According to hybrid DFT (HSE06), interstitial phosphorus (P(i)) in 2H-WS2 (each chemical potential set to the energy per atom of the pure element) (remark: a lower state may be missing; not checked against measurements) has a formation energy with Fermi level in mid gap of 3.13 eV, a most stable charge with Fermi level in mid gap of -1 e, a formation energy with Fermi level at valence band top (charge 0) of 3.77 eV and a formation energy with Fermi level at valence band top (charge -1) of 3.93 eV. At the rev-vdW-DF2 with HSE06 band edges level, interstitial H in Al7BN8 (Cm) (an ordered alloy, with the pure elements as reservoirs) (remark: a lower state may be missing; not checked against measurements) shows a formation energy with Fermi level in mid gap of 0.07 eV and a most stable charge with Fermi level in mid gap of 1 e. At the r²SCAN with HSE06 band edges level, La on Al's site in YAl3N4 (Cm) (an ordered alloy, on the 2a site with 4 N neighbours at a mean 1.96 Å, with the pure elements as reservoirs) (remark: not converged with the cell's size; not checked against measurements) shows a formation energy with Fermi level in mid gap of 0.57 eV and a most stable charge with Fermi level in mid gap of 0.00 e. According to r²SCAN+rVV10 with HSE06 band edges, a chromium atom occupying a molybdenum lattice site (Cr(Mo)) in rhombohedral MoS2 (each chemical potential set to the energy per atom of the pure element) (remark: not checked against measurements) has a formation energy with Fermi level in mid gap of 1.15 eV and a most stable charge with Fermi level in mid gap of 0.00 e. According to r²SCAN with HSE06 band edges, interstitial fluorine (F(i)) in m-HfO2 (each chemical potential set to the energy per atom of the pure element) (remark: a lower state may be missing; not checked against measurements) has a formation energy with Fermi level in mid gap of -1.54 eV and a most stable charge with Fermi level in mid gap of -1 e. At the hybrid DFT (HSE06) level, interstitial Cl in zinc-blende InAs (F-43m) (with the pure elements as reservoirs) (remark: a lower state may be missing; not checked against measurements) shows a formation energy with Fermi level in mid gap of 0.77 eV, a most stable charge with Fermi level in mid gap of 1 e and a formation energy with Fermi level at valence band top (charge +1) of 0.56 eV. At the hybrid DFT (HSE06) level, a sulfur atom occupying an oxygen lattice site (S(O)) in tetragonal rutile SnO2 (each chemical potential set to the energy per atom of the pure element) (remark: not checked against measurements) shows a formation energy with Fermi level in mid gap of 4.18 eV, a most stable charge with Fermi level in mid gap of 0.00 e, a formation energy with Fermi level at valence band top (charge +4) of -1.14 eV and a formation energy with Fermi level at valence band top (charge 0) of 4.18 eV. According to rev-vdW-DF2 with HSE06 band edges, a magnesium atom occupying a tantalum lattice site (Mg(Ta)) in B-Ta2O5 (each chemical potential set to the energy per atom of the pure element) (remark: not checked against measurements) has a formation energy with Fermi level in mid gap of 4.45 eV and a most stable charge with Fermi level in mid gap of -3 e. According to hybrid DFT (HSE06), interstitial carbon (C(i)) in alpha-GeTe (R3m) (each chemical potential set to the energy per atom of the pure element) (remark: a lower state may be missing; not checked against measurements) has a formation energy with Fermi level in mid gap of 2.98 eV, a most stable charge with Fermi level in mid gap of -2 e and a formation energy with Fermi level at valence band top (charge -2) of 3.69 eV. According to r²SCAN with HSE06 band edges, a cerium atom occupying a gallium lattice site (Ce(Ga)) in ZnInGaO4 (R3m) (each chemical potential set to the energy per atom of the pure element) (remark: not checked against measurements) has a formation energy with Fermi level in mid gap of -3.50 eV and a most stable charge with Fermi level in mid gap of 1 e. According to hybrid DFT (HSE06), a sulfur atom occupying a tellurium lattice site (S(Te)) in ZnTe (each chemical potential set to the energy per atom of the pure element) (remark: not checked against measurements) has a formation energy with Fermi level in mid gap of -0.52 eV, a most stable charge with Fermi level in mid gap of 0.00 e and a formation energy with Fermi level at valence band top (charge 0) of -0.52 eV. According to hybrid DFT (HSE06), Sn on Ga's site in CuAu-ordered GaAlAs2 (P-4m2) (an ordered alloy, with the pure elements as reservoirs) (remark: not checked against measurements) has a formation energy with Fermi level in mid gap of 1.03 eV, a most stable charge with Fermi level in mid gap of 1 e and a formation energy with Fermi level at valence band top (charge +1) of 0.11 eV.